Crystal	Symmetry	System	Method	Remark	Result
tetragonal CoPdGe(100)	P4/nmm	3.6 Å thick film	r2SCAN	doubtful: it includes the strain energy of another functional's geometry	surface energy per unit area 1.45 J m-2
monoclinic Mo3Ge2Si4(001)	C2/m	6.2 Å thick film	PBE	-	mean nearest-neighbor separation 2.578 Å; film thickness measured between the outermost atomic centers 4.323 Å; minimum atomic pair distance r_min 2.517 Å
cubic Ta3Ni2Si	Fd-3m	neutral Ta-site vacancy, 24 atoms per supercell	r2SCAN	-	DOS within ~0.4 eV of E_F 0.809 states/eV per atom
1T-PtSSe	-	sheet, 2 layers thick	LDA	doubtful	CBM depth below vacuum 5.58 eV
tetragonal Y2Pd2Pb(100)	P4/mbm	3.9 Å thick film	rev-vdW-DF2	-	work function Φ 3.72 eV
CuGaO2	Pna21	(100) surface, 10.7 Å film	PBEsol	-	mean nearest-neighbor separation 1.857 Å; film thickness measured between the outermost atomic centers 8.873 Å; minimum atomic pair distance r_min 1.801 Å
Bi2SbAsSe3Te3	Pm	-	PBE+D3(BJ)	-	mass per unit volume 7.133 g/cm3; mean nearest-neighbor separation 2.885 Å; lattice parameter a 7.199 Å; lattice constant b 4.150 Å; length of lattice vector c 9.918 Å; angle β between the conventional lattice vectors a and c 104.1 °
monoclinic TiAl4(100)	C2/m	10.9 Å thick film	LDA	-	work function Φ 4.52 eV
rhombohedral MnBi2Se2Te2	R3m	-	vdW-DF	-	highest spin magnetic moment among all atomic sites 4.489 Bohr magnetons
triclinic In5GaAs2P4	P1	-	PET-OMAD-S (machine-learned potential)	-	compression modulus 62 GPa
monoclinic MgCdZn2O4	Pm	-	PBE+D3(BJ)	doubtful: it includes the strain energy of another functional's geometry	formation energy from the elements -1.62 eV per atom
Mg3NF3	Pm-3m	neutral N interstitial, 28-atom cell	PBE+D3(BJ)	-	net μ_spin per cell 1 Bohr magnetons; highest spin magnetic moment among all atomic sites 0.487 Bohr magnetons
β-TaNO	P21/c	(001) surface, 5.2 Å film	r2SCAN	-	CBM depth below vacuum 4.52 eV
orthorhombic TiSi	Cmmm	neutral Ti-site vacancy, 32 atoms per supercell	PBE	-	average outward relaxation of the first-neighbor shell around the defect -0.062 Å; maximum host-atom displacement Δr_max 0.149 Å
tetragonal AlGaN2	P-4m2	neutral Al-site vacancy, 32-atom cell, μ_i = μ_i(pure element)	PBEsol+D3	doubtful: it includes the strain energy of another functional's geometry	formation energy 8.86 eV
rucklidgeite (PbBi2Te4)	R-3m	sheet, 2 layers	rev-vdW-DF2	-	cleavage energy E_cl 0.33 J m-2